DFT results

formula	space group	theory	result
trigonal Ni2AuIn2	P3m1	GGA-PBEsol	single-crystal elastic constant C33 261.1 GPa; single-crystal elastic constant C44 36.08 GPa; isotropically averaged Drude plasma energy 5.640 eV; intraband plasma energy for polarisation parallel to the basal plane 6.252 eV; Drude plasma energy ħω_p along the c axis 4.154 eV; ρ × λ (directional average) 10.17 10⁻¹⁶ Ω m²
tetragonal MgTl2Se4	P-42m	GGA-PBEsol	single-crystal elastic constant C33 33.42 GPa; single-crystal elastic constant C44 19.70 GPa; ν (Hill average) 0.290; polycrystalline longitudinal sound velocity 2.764 km s⁻¹; aggregate shear-wave velocity V_S 1.502 km s⁻¹; θ_D from elastic constants 163.1 K
NbW2Pt3	P4/mmm	GGA-PBEsol	single-crystal elastic constant C33 470.4 GPa; single-crystal elastic constant C44 190.1 GPa; isotropically averaged Drude plasma energy 6.069 eV; intraband plasma energy for polarisation parallel to the basal plane 6.472 eV; ρ × λ (directional average) 8.339 10⁻¹⁶ Ω m²; ρλ perpendicular to the c-axis 7.323 10⁻¹⁶ Ω m²
tetragonal Sn3Ge2C	I-4m2	GGA-PBEsol	single-crystal elastic constant C33 100.9 GPa; single-crystal elastic constant C44 42.04 GPa; ν (Hill average) 0.288; Vickers hardness (empirical model) 5.025 GPa; polycrystalline longitudinal sound velocity 4.333 km s⁻¹; aggregate shear-wave velocity V_S 2.364 km s⁻¹
rhombohedral OsTlCl6	R-3m	GGA-PBEsol	single-crystal elastic constant C33 47.43 GPa; single-crystal elastic constant C44 10.67 GPa; highest spin magnetic moment among all atomic sites 1.499 μ_B; ν (Hill average) 0.320; polycrystalline longitudinal sound velocity 2.017 km s⁻¹; aggregate shear-wave velocity V_S 1.038 km s⁻¹
Ba2SrCd2	P-3m1	HSE	single-crystal elastic constant C33 20.82 GPa; single-crystal elastic constant C44 10.29 GPa; ν (Hill average) 0.254; polycrystalline longitudinal sound velocity 2.400 km s⁻¹; aggregate shear-wave velocity V_S 1.379 km s⁻¹; θ_D from elastic constants 129.0 K
tetragonal Sc2CuSi2	P4/mbm	GGA-PBEsol	single-crystal elastic constant C33 199.2 GPa; single-crystal elastic constant C44 105.3 GPa; ν (Hill average) 0.234; polycrystalline longitudinal sound velocity 6.984 km s⁻¹; aggregate shear-wave velocity V_S 4.115 km s⁻¹; θ_D from elastic constants 537.1 K
SnIrF6	R-3	r²SCAN	single-crystal elastic constant C33 64.03 GPa; single-crystal elastic constant C44 30.61 GPa; ν (Hill average) 0.272; polycrystalline longitudinal sound velocity 2.850 km s⁻¹; aggregate shear-wave velocity V_S 1.594 km s⁻¹; θ_D from elastic constants 218.9 K
tetragonal CaPdGeSi2	I4mm	GGA-PBEsol	single-crystal elastic constant C33 148.2 GPa; single-crystal elastic constant C44 41.61 GPa; ν (Hill average) 0.344; polycrystalline longitudinal sound velocity 5.225 km s⁻¹; aggregate shear-wave velocity V_S 2.545 km s⁻¹; θ_D from elastic constants 324.4 K
trigonal Ba2SrZrAl2O9	P-3m1	GGA-PBEsol	single-crystal elastic constant C33 263.4 GPa; single-crystal elastic constant C44 77.22 GPa; ω_max(Γ) of the simulation cell 728.4 1/cm; energy of mixing ΔE_mix (reference states: Sr3ZrAl2O9 and Ba3ZrAl2O9, both in space group P-3m1) 1.746 meV/atom; ν (Hill average) 0.277; polycrystalline longitudinal sound velocity 6.705 km s⁻¹
tetragonal V2Ru3In	P4/mmm	HSE	single-crystal elastic constant C33 270.2 GPa; single-crystal elastic constant C44 93.38 GPa; ν (Hill average) 0.304; polycrystalline longitudinal sound velocity 5.822 km s⁻¹; aggregate shear-wave velocity V_S 3.088 km s⁻¹; θ_D from elastic constants 422.1 K
tetragonal Nb2Ni	I4/mcm	HSE	single-crystal elastic constant C33 347.4 GPa; single-crystal elastic constant C44 69.17 GPa; ν (Hill average) 0.369; polycrystalline longitudinal sound velocity 5.738 km s⁻¹; aggregate shear-wave velocity V_S 2.612 km s⁻¹; θ_D from elastic constants 352.2 K